Within HSE06, Li substituting for Ti in Ti3Ni4 (space group R-3) (1 in 12) is found to have a DOS within ~0.4 eV of EF of 0.532 states/eV per atom.
The neutral rhodium vacancy (VRh) in RhCuZn6 intermetallic (space group Pmm2) (supercell of 32 atoms) was studied in PBEsol, where its DOS within ~0.4 eV of EF equals 0.297 states/eV per atom.